{"compound": "Li₂MnSiSe₄", "space_group": "I4̄, tetragonal", "method": "HSE06", "net spin moment [μB per atom]": 0.00}
{"compound": "Ge3Si7", "space_group": "Cm", "method": "PET-OMat-S (machine-learned potential)", "lowest optical-branch frequency at the BZ center (negative for an imaginary mode) [cm^-1]": 96.09}
{"compound": "Co4Pd5In", "space_group": "P4/mmm", "method": "MACE-MPA-0 (machine-learned potential)", "E_f [eV atom⁻¹]": 0.03}
{"compound": "PbMnZnF₆", "space_group": "P312, trigonal", "method": "HSE06", "net spin moment [μB per atom]": 0.56}
{"compound": "monoclinic tetrathiafulvalene (C₆H₄S₄)", "system": "(001) biaxial strain, ε_∥ = +1.5%, ε_⊥ = 0", "method": "rVV10", "direction-averaged hole mass m_h (harmonic mean) [m0]": 2.272}
{"compound": "Mo3WTe8", "space_group": "Imm2", "system": "+1.5% biaxial strain in the (010) plane", "method": "rev-vdW-DF2", "volume [A^3/atom]": 25.9}
{"compound": "SrTiNiAs2", "space_group": "C2", "method": "r2SCAN", "E_f [eV atom⁻¹]": -0.92}
{"compound": "PtCu6", "space_group": "R-3", "method": "r2SCAN", "E_f [eV atom⁻¹]": -0.08}
{"compound": "Fe₆InGa₃Al₂", "space_group": "Cm, monoclinic", "method": "SevenNet-l3i5 (machine-learned potential)", "remark": "doubtful: it relaxed to a cell whose proportions differ from the given one's by over 8%; without LO-TO splitting", "maximum zone-center phonon frequency (no LO-TO splitting) [cm^-1]": 339}
{"compound": "CsVCl6", "space_group": "F-43m", "method": "SevenNet-0 (machine-learned potential)", "lowest optical-branch frequency at the BZ center (negative for an imaginary mode) [cm^-1]": 37.54}
{"compound": "Ag₂CuGa₂", "space_group": "C2/m, monoclinic", "method": "AM05", "DOS within ~0.2 eV of E_F [states/eV per atom]": 0.288}
{"compound": "BaCrO₄", "space_group": "I4₁/a, tetragonal", "system": "pressurized to 5 GPa", "method": "PBEsol", "CBM effective mass [m0]": 3.35}
{"compound": "Ta5Mn4Co", "space_group": "P4/mmm", "system": "at 16 GPa", "method": "PBEsol", "reflectance R at λ = 589 nm [%]": 60.38, "refractive index at a wavelength of 589 nm": 5.027, "extinction coefficient k at 589 nm": 3.798, "refractive index at a wavelength of 193 nm": 1.432, "extinction coefficient k at 193 nm": 3.233}
{"compound": "Mg₂TiO₄", "space_group": "I4̄2d, tetragonal", "experiment": "Mg2TiO4 (Fd-3m): density 3.52 g/cm³ (single crystal, synthetic octahedral crystals, specific gravity)", "method": "PBEsol", "ρ [g/cm3]": 3.018, "average nearest-neighbor distance [angstrom]": 1.864, "lattice parameter a [angstrom]": 7.130, "cell parameter along the c axis [angstrom]": 6.947, "mean Ti-site bond distance (CN = 4) [angstrom]": 1.822}
{"compound": "Mg₁₂Zn₂In₃Ga", "space_group": "P6̄, hexagonal", "system": "biaxially strained by +3% in the (101̄0) plane", "method": "rMS-RPBEl", "DOS within ~0.4 eV of E_F [states/eV per atom]": 0.396}
{"compound": "Au6In5", "space_group": "C2/m", "system": "-4.5% uniaxial strain along [100]", "method": "SevenNet-l3i5 (machine-learned potential)", "strain energy E_s [meV/atom]": 2.280, "uniaxial stress (tension positive) [GPa]": -0.633}
{"compound": "VCo₃", "space_group": "I4/mmm, tetragonal", "system": "cell parameters taken from VPd₃", "method": "LDA", "remark": "doubtful", "DOS within ~0.2 eV of E_F [states/eV per atom]": 1.519, "avg. Fermi velocity v_F [10⁵ m/s]": 2.111, "spin polarization near the Fermi level [%]": -66.57, "maximum site-projected spin moment [Bohr magnetons]": 1.400}
{"compound": "BaHg₂BiSb", "space_group": "P2₁/m, monoclinic", "method": "PET-OMat-S (machine-learned potential)", "lowest optical-branch frequency at the BZ center (negative for an imaginary mode) [cm^-1]": 17.06}
{"compound": "TaV₃Ni₄", "space_group": "Pmm2, orthorhombic", "method": "PBEsol", "DOS within ~0.2 eV of E_F [states/eV per atom]": 0.790}
{"compound": "Na₂GeN₂", "space_group": "C2/m, monoclinic", "method": "r2SCAN", "volume [A^3/atom]": 16.2}
{"compound": "Cs₃K₂AuAs₂", "space_group": "R3̄m, rhombohedral", "method": "r2SCAN", "CBM effective mass [m0]": 0.23}
{"compound": "Ni₂AgIn₂", "space_group": "P3m1, trigonal", "method": "MACE-MPA-0 (machine-learned potential)", "E_f [eV atom⁻¹]": -0.07}
{"compound": "Sr₄In₅La", "space_group": "P4/mmm, tetragonal", "method": "MACE-MPA-0 (machine-learned potential)", "Voigt–Reuss–Hill shear modulus [GPa]": 17.98, "Hill-averaged Young's modulus [GPa]": 44.49, "C11 [GPa]": 40.65, "C12 [GPa]": 21.27, "C13 [GPa]": 21.34, "C33 [GPa]": 44.69}
{"compound": "W2Mo2S2Te5Se", "space_group": "Cm", "system": "+3% biaxial strain in the (001) plane, other dimensions held", "method": "rev-vdW-DF2", "direction-averaged hole mass m_h (harmonic mean) [m0]": 1.429, "strain energy E_s [meV/atom]": 22.04, "half-trace of the in-plane stress tensor (compression negative) [GPa]": 4.835}